## RbCrO3Cl in P21/c
r2SCAN results
single-crystal elastic constant C46: 1.0 GPa

## Ag2Mo2O5(SeO3)2 in C2/c
r2SCAN results
single-crystal elastic constant C44: 8.2 GPa
single-crystal elastic constant C55: 20.3 GPa
single-crystal elastic constant C66: 31.5 GPa
single-crystal elastic constant C15: -12.2 GPa
single-crystal elastic constant C25: -12.8 GPa
single-crystal elastic constant C35: -4.9 GPa

## Ca2RuF8 in C2/m
r2SCAN results
single-crystal elastic constant C11: 137 GPa
single-crystal elastic constant C12: 27.7 GPa
single-crystal elastic constant C13: 60.2 GPa
single-crystal elastic constant C22: 133 GPa
single-crystal elastic constant C23: 44.6 GPa
single-crystal elastic constant C33: 128 GPa

## FeIn3Ti2O10 in P2_1
r²SCAN+U results
single-crystal elastic constant C44: 89.9 GPa
single-crystal elastic constant C55: 88.2 GPa
single-crystal elastic constant C66: 88.7 GPa
single-crystal elastic constant C15: -2.4 GPa
single-crystal elastic constant C25: -2.5 GPa
single-crystal elastic constant C35: -2.0 GPa

## Co2O(PO4) in C2/c
r²SCAN+U results
single-crystal elastic constant C46: -6.7 GPa

## CaAg6F12 in P1
r2SCAN results
single-crystal elastic constant C11: 55.9 GPa
single-crystal elastic constant C12: 32.6 GPa
single-crystal elastic constant C13: 44.9 GPa
single-crystal elastic constant C22: 68.0 GPa
single-crystal elastic constant C23: 47.7 GPa
single-crystal elastic constant C33: 104 GPa

## C14H18MgO6 in P2_1/c
r²SCAN+rVV10 results
single-crystal elastic constant C44: 14.3 GPa
single-crystal elastic constant C55: 7.8 GPa
single-crystal elastic constant C66: 12.7 GPa
single-crystal elastic constant C15: 4.1 GPa
single-crystal elastic constant C25: 2.4 GPa
single-crystal elastic constant C35: -0.2 GPa

## FeIr2Pt in I-4m2
r2SCAN results
single-crystal elastic constant C11: 416 GPa
single-crystal elastic constant C12: 249 GPa
single-crystal elastic constant C13: 204 GPa
single-crystal elastic constant C33: 455 GPa
single-crystal elastic constant C44: 174 GPa
single-crystal elastic constant C66: 180 GPa

## SrCo2O4 in P2_1/m
r²SCAN+U results
single-crystal elastic constant C46: -0.4 GPa

## NiSnF6 in R-3
r²SCAN+U results
single-crystal elastic constant C15: -2.1 GPa

## BaSF in C2/m
r2SCAN results
single-crystal elastic constant C44: 19.6 GPa
single-crystal elastic constant C55: 31.5 GPa
single-crystal elastic constant C66: 27.4 GPa
single-crystal elastic constant C15: -4.8 GPa
single-crystal elastic constant C25: -4.3 GPa
single-crystal elastic constant C35: -1.9 GPa

## Hf3Ni3Bi4 in I-43d
r2SCAN results
single-crystal elastic constant C11: 207 GPa
single-crystal elastic constant C12: 73.0 GPa
single-crystal elastic constant C44: 50.7 GPa

## Rh5ZnGa4 in P4/mmm
r2SCAN results
single-crystal elastic constant C11: 327 GPa
single-crystal elastic constant C12: 152 GPa
single-crystal elastic constant C13: 150 GPa
single-crystal elastic constant C33: 322 GPa
single-crystal elastic constant C44: 92.1 GPa
single-crystal elastic constant C66: 95.1 GPa

## SrAlON in Pca2_1
r2SCAN results
single-crystal elastic constant C11: 185 GPa
single-crystal elastic constant C12: 77.7 GPa
single-crystal elastic constant C13: 82.5 GPa
single-crystal elastic constant C22: 168 GPa
single-crystal elastic constant C23: 59.7 GPa
single-crystal elastic constant C33: 261 GPa

## AgCu2GeF8 in P-1
r2SCAN results
single-crystal elastic constant C45: 1.8 GPa
single-crystal elastic constant C46: -8.6 GPa
single-crystal elastic constant C56: -2.4 GPa

## TaNb2Mo3 in P4/mmm
r2SCAN results
single-crystal elastic constant C11: 395 GPa
single-crystal elastic constant C12: 150 GPa
single-crystal elastic constant C13: 150 GPa
single-crystal elastic constant C33: 394 GPa
single-crystal elastic constant C44: 57.0 GPa
single-crystal elastic constant C66: 57.4 GPa